Computed values

Task: estimate the rVV10 result for Bi$_2$In$_2$Te$_3$S$_3$ (No. 6).
Answer: energy of mixing from BiInS3 and BiInTe3 in the R3m structure 36.05 meV/atom